Hg3Sn in C2/m, constrained to the In3Sn lattice / WC / lowest optical-branch frequency at the BZ center (negative for an imaginary mode): -27.31 cm⁻¹
magnesia (MgO) in P42/mnm / rigid-ion Morse (force field) / lowest optical-branch frequency at the BZ center (negative for an imaginary mode): 71.17 cm⁻¹
cubic perovskite BZO, under uniaxial strain of +2.4% in the [111] direction, other dimensions fixed / PET-MAD-S 1.6 (machine-learned potential) / lowest optical-branch frequency at the BZ center (negative for an imaginary mode): 79.76 cm⁻¹
SnSi5Ge6 in P3m1 / PET-OMat-S (machine-learned potential) / lowest optical-branch frequency at the BZ center (negative for an imaginary mode): 33.63 cm⁻¹